Simulation summary

gaseous Al(NH3), name: amminealuminium / ωB97X-D3(BJ) (remark: a structure keeps a stray imaginary mode) / energy of zero-point vibrations 0.971 eV / highest harmonic vibrational frequency 3616 cm⁻¹
gaseous TiCl(NH2)⁻, doublet, anion of: amidochlorotitanium / ωB97X-D3(BJ) / energy of zero-point vibrations 0.646 eV / lowest harmonic vibrational frequency 70 cm⁻¹ / highest harmonic vibrational frequency 3658 cm⁻¹
gaseous AlMe2(SMe)⁺, doublet, cation of: (methanethiolato)dimethylaluminium / ωB97X-D3(BJ) / energy of zero-point vibrations 2.993 eV
gaseous RhCp(C2H4)⁺, doublet, cation of: (cyclopentadienyl)(ethylene)rhodium / ωB97X-D3(BJ) / energy of zero-point vibrations 3.785 eV
gaseous PtMe(cod), name: (1,5-cyclooctadiene)(methyl)platinum / ωB97X-D3(BJ) / energy of zero-point vibrations 5.977 eV
gaseous GaMeCl⁺, singlet, cation of: chloro(methyl)gallium / ωB97X-D3(BJ) / energy of zero-point vibrations 1.028 eV / lowest harmonic vibrational frequency 126 cm⁻¹ / highest harmonic vibrational frequency 3184 cm⁻¹
gaseous RhBr(CO)2, name: bromodicarbonylrhodium / ωB97X-D3(BJ) / energy of zero-point vibrations 0.482 eV / lowest harmonic vibrational frequency 62 cm⁻¹ / highest harmonic vibrational frequency 2211 cm⁻¹
gaseous Pt(PMe3), name: (trimethylphosphine)platinum / ωB97X-D3(BJ) / energy of zero-point vibrations 3.148 eV
gaseous SnCl3(NH2)⁻, doublet, anion of: amidotrichlorotin / ωB97X-D3(BJ) / energy of zero-point vibrations 0.767 eV / lowest harmonic vibrational frequency 56 cm⁻¹ / highest harmonic vibrational frequency 3638 cm⁻¹
gaseous TaF2⁺, triplet, cation of: tantalum difluoride / ωB97X-D3(BJ) / energy of zero-point vibrations 0.105 eV
gaseous Mo(O2CH)⁻, septet, anion of: (formato)molybdenum / ωB97X-D3(BJ) (remark: a ground state's spin is unsure) / energy of zero-point vibrations 0.608 eV / lowest harmonic vibrational frequency 86 cm⁻¹ / highest harmonic vibrational frequency 2877 cm⁻¹
gaseous Te(SH), name: (sulfanyl)tellurium / ωB97X-D3(BJ) / energy of zero-point vibrations 0.245 eV
gaseous Zn(OH)⁺, singlet, cation of: hydroxozinc / ωB97X-D3(BJ) / energy of zero-point vibrations 0.334 eV
gaseous Fe(C4H6)(CO)2⁻, doublet, anion of: (butadiene)dicarbonyliron / ωB97X-D3(BJ) / energy of zero-point vibrations 2.803 eV
gaseous RuO3F, name: fluorotrioxoruthenium / ωB97X-D3(BJ) / energy of zero-point vibrations 0.314 eV / lowest harmonic vibrational frequency 195 cm⁻¹ / highest harmonic vibrational frequency 1056 cm⁻¹
gaseous AlCpCl⁻, singlet, rearranged, anion of: chloro(cyclopentadienyl)aluminium / ωB97X-D3(BJ) / energy of zero-point vibrations 2.284 eV
gaseous CFBr2I, name: dibromofluoroiodomethane / ωB97X-D3(BJ) / energy of zero-point vibrations 0.256 eV / lowest harmonic vibrational frequency 129 cm⁻¹ / highest harmonic vibrational frequency 1098 cm⁻¹
gaseous IrCp(py)⁻, doublet, rearranged, anion of: (cyclopentadienyl)(pyridine)iridium / ωB97X-D3(BJ) (remark: the ion is at best metastable) / energy of zero-point vibrations 4.639 eV
gaseous C2H3⁺, singlet, cation of: vinyl radical / ωB97X-D3(BJ) / energy of zero-point vibrations 0.952 eV / lowest harmonic vibrational frequency 272 cm⁻¹ / highest harmonic vibrational frequency 3297 cm⁻¹
gaseous SnH3I⁺, doublet, cation of: trihydridoiodotin / ωB97X-D3(BJ) / energy of zero-point vibrations 0.564 eV / lowest harmonic vibrational frequency 152 cm⁻¹ / highest harmonic vibrational frequency 2084 cm⁻¹
gaseous CHFBr, name: bromofluoromethyl radical / ωB97X-D3(BJ) / energy of zero-point vibrations 0.463 eV
gaseous GaH(OtBu)⁺, singlet, cation of: (tert-butoxo)hydridogallium / ωB97X-D3(BJ) / energy of zero-point vibrations 3.612 eV
gaseous WCl3Br⁻, quartet, anion of: bromotrichlorotungsten / ωB97X-D3(BJ) / energy of zero-point vibrations 0.101 eV / lowest harmonic vibrational frequency 20 cm⁻¹ / highest harmonic vibrational frequency 353 cm⁻¹
gaseous ICl, name: iodine monochloride / ωB97X-D3(BJ) / energy of zero-point vibrations 0.026 eV / ω_e 415 cm⁻¹